- amorphous InGaZnO4 (cooled at 3 K/ps), O atom (bonded to 3 In and 1 Ga; 2.95 Å from the defect) at an O vacancy (charge 0; the missing O was bonded to 3 Ga; nearest metals Ga at 1.7 Å, Ga at 1.9 Å, Ga at 2.4 Å, Ga at 2.8 Å and Zn at 3.3 Å): LAK on r2SCAN geometries (remark: such values missed their lab check; a learned potential made the glass) ¹⁷O NMR quadrupolar coupling parameter C_Q -1.99 MHz
- amorphous SiO₂ with 4.1×10¹⁴ OH/cm², tetrakis(dimethylamido)hafnium adsorbed on a full inhibitor layer of trimethoxy(propyl)silane (bound by Si(nPr)(OMe)3 + H* → SiC5H13O2* + CH4O; 2.8 per nm²), less one molecule per cell,, 1.45 nm² cell, gas at 10 Pa: transition-state theory on rev-vdW-DF2//r2SCAN+rVV10 (remark: not checked against measurements; one patch of a glass that a learned potential made; the slab has a lower form; with estimated vibrations) log10 of the equilibrium site occupancy (fraction of sites) by the intact molecule at 250 °C, neglecting reactions -8.9